- hexagonal ordered Ta0.5Nb0.5Co3 (P-6m2), +2.4% biaxial strain in the (0001) plane: PET-MAD-S 1.6 (machine-learned potential) elastic strain energy 18.43 meV atom⁻¹, ⟨σ∥⟩ (tension positive) 10.04 GPa
- orthorhombic ordered In0.8Ga0.2P0.4As0.6 (Imm2), +2% biaxial strain in the (100) plane: MACE-MPA-0 (machine-learned potential) elastic strain energy 7.275 meV atom⁻¹, ⟨σ∥⟩ (tension positive) 2.101 GPa
- L12 FeNi3 (Pm-3m), -1.5% biaxial strain in the (001) plane: PET-OMat-S (machine-learned potential) elastic strain energy 3.887 meV atom⁻¹, ⟨σ∥⟩ (tension positive) -3.868 GPa
- monoclinic Ge2PdPt3Si2 (Pm), +1.6% uniaxial strain along [100]: PET-OMAD-S (machine-learned potential) elastic strain energy 1.433 meV atom⁻¹, stress along the uniaxial loading direction (positive for tension) 1.849 GPa
- trigonal C6PbSi5 (P3m1), +1.6% biaxial strain in the (10-10) plane: PET-MAD-S 1.6 (machine-learned potential) elastic strain energy 8.185 meV atom⁻¹, ⟨σ∥⟩ (tension positive) 6.716 GPa
- tetragonal CdS5Sn4 (I4/mmm), +1.5% biaxial strain in the (001) plane: MACE-MPA-0 (machine-learned potential) elastic strain energy 3.227 meV atom⁻¹, ⟨σ∥⟩ (tension positive) 1.307 GPa
- Ga5N2P2As (R3m), +2% uniaxial strain along [0001]: PET-MAD-S 1.6 (machine-learned potential) elastic strain energy 3.860 meV atom⁻¹, stress along the uniaxial loading direction (positive for tension) 3.678 GPa
- trigonal ordered Sn0.125Si0.875 (P3m1), +2% biaxial strain in the (0001) plane, other dimensions held: GFN1-xTB (tight binding) elastic strain energy 9.190 meV atom⁻¹, ⟨σ∥⟩ (tension positive) 3.088 GPa
- Y2Sc3N5 (C2/m), +3% biaxial strain in the (100) plane: PET-MAD-S 1.6+D3(BJ) (machine-learned potential) elastic strain energy 26.50 meV atom⁻¹, ⟨σ∥⟩ (tension positive) 10.69 GPa
- trigonal Al2O6ScY (P-3m1), -2.4% biaxial strain in the (10-10) plane: r²SCAN elastic strain energy 13.40 meV atom⁻¹, ⟨σ∥⟩ (tension positive) -8.010 GPa
- paraelectric LiNbO3 (R-3c), +3% uniaxial strain along [1-100], other dimensions held: PBEsol elastic strain energy 7.434 meV atom⁻¹, stress along the uniaxial loading direction (positive for tension) 7.872 GPa
- orthorhombic ordered Zr0.25Ti0.75O2 (C222), +1% uniaxial strain along [001]: GFN1-xTB (tight binding) elastic strain energy 0.532 meV atom⁻¹, stress along the uniaxial loading direction (positive for tension) 1.575 GPa
- Y2RhZn (P4/mmm), +1.5% biaxial strain in the (001) plane: WC elastic strain energy 3.500 meV atom⁻¹, ⟨σ∥⟩ (tension positive) 1.926 GPa
- hexagonal ordered W0.25Mo0.75N (P-6m2), -4.5% uniaxial strain along [0001], other dimensions held: MACE-MPA-0 (machine-learned potential) elastic strain energy 59.70 meV atom⁻¹, stress along the uniaxial loading direction (positive for tension) -45.13 GPa
- tetragonal BrCl2K3 (I4/mmm), +3% uniaxial strain along [110]: PET-OMAD-S (machine-learned potential) elastic strain energy 2.920 meV atom⁻¹, stress along the uniaxial loading direction (positive for tension) 0.906 GPa
- orthorhombic ordered Sn0.5Si0.5O2 (Cmmm), -1.6% uniaxial strain along [100]: PBE+D3 elastic strain energy 3.131 meV atom⁻¹, stress along the uniaxial loading direction (positive for tension) -6.111 GPa